Simulation summary

## rhombohedral K₂FBr in R-3m
SG4 results
ΔH_f: -2.1 eV per atom

## SrYAl4 in F-43m
r2SCAN results
ΔH_f: -0.4 eV per atom

## cubic ordered Nb₃Al₀.₅Ga₀.₅ in Pm-3
HSE06 results
ΔH_f: -0.2 eV per atom

## rhombohedral Sc₂Se₃ in R-3c
HSE06 results
ΔH_f: -1.9 eV per atom

## Ru3Sn2Si in Cmmm
MS0 results
ΔH_f: -0.2 eV per atom

## CdSiP₂ chalcopyrite
LAK results
remark: doubtful: it includes the strain energy of another functional's geometry
ΔH_f: -0.3 eV per atom
lab value: formation enthalpy = -108.8 kJ/mol

## SrB2C2 in I4/mcm
PBEsol results
ΔH_f: -0.3 eV per atom

## rhombohedral InAl₄P₄As in R3m
optB86b-vdW results
remark: doubtful: it includes the strain energy of another functional's geometry
ΔH_f: -0.5 eV per atom

## triclinic Zn₂Si₂P₂SbAs in P1
r2SCAN results
ΔH_f: -0.2 eV per atom

## BaPdIn in P-6m2
SG4 results
ΔH_f: -0.5 eV per atom

## CoNi2In3 in P4/mmm
LDA results
remark: doubtful: it includes the strain energy of another functional's geometry
ΔH_f: -0.1 eV per atom

## Y3Cu2Ag in P4/mmm
r²SCAN+D3(BJ)+SOC results
ΔH_f: -0.3 eV per atom

## MgCdZnS3 in Cm
r2SCAN results
ΔH_f: -1.2 eV per atom

## tetragonal LaZnAl₂Si in I4mm
MACE-MPA-0 (machine-learned potential) results
ΔH_f: -0.5 eV per atom

## tetragonal TaPd₆In in P4/mmm
r2SCAN results
ΔH_f: -0.5 eV per atom

## orthorhombic Ag₂CdSnS₂Se₂ in Fmm2
HSE06 results
ΔH_f: -0.4 eV per atom

## trigonal TiPtTe₄ in P-3m1
RPA@PBEsol results
remark: doubtful: it includes the strain energy of another functional's geometry
ΔH_f: -0.6 eV per atom

## monoclinic Cu₂ZnSnSeTe₃ in Cm
vdW-DF2 results
ΔH_f: -0.3 eV per atom

## orthorhombic ScWN₃ in Ama2
r2SCAN results
ΔH_f: -1.1 eV per atom

## tetragonal CaWSe₂O₂ in I4₁
PBEsol results
ΔH_f: -1.5 eV per atom

## tetragonal PbSnSe₂ in P4/nmm
GAM results
ΔH_f: -0.4 eV per atom

## GaAlSeS in P3m1
rev-vdW-DF2 results
ΔH_f: -0.8 eV per atom

## monoclinic ordered Al₀.₅In₀.₅F₂ in C2/c
LDA results
ΔH_f: -3.1 eV per atom

## trigonal Hf₂VRh₉ in P-3m1
SevenNet-0 (machine-learned potential) results
ΔH_f: -0.6 eV per atom

## monoclinic ZnSiP₂ in Cm
PBEsol results
ΔH_f: -0.3 eV per atom
lab value: ZnSiP2 (I-42d): formation enthalpy = -123.9 kJ/mol, or -0.321 eV/atom

## monoclinic Be₂Si₂P₃As in C2
r2SCAN results
ΔH_f: -0.4 eV per atom

## rhombohedral K₂LuTlI₆ in R3
PBEsol results
ΔH_f: -1.4 eV per atom

## tetragonal CsNaIn₂Si₂ in P4mm
r2SCAN results
ΔH_f: 0.0 eV per atom

## trigonal CaSn₂Se₃ in P-3m1
PBEsol results
ΔH_f: -0.9 eV per atom

## orthorhombic SiTe₂ in Ibam
PET-OMat-S+D3(BJ) (machine-learned potential) results
ΔH_f: 0.0 eV per atom

## orthorhombic CoAsTe in Pmn2₁
PBEsol results
ΔH_f: -0.3 eV per atom

## hexagonal Cd₃S₂Te in P6₃mc
PBEsol results
ΔH_f: -0.5 eV per atom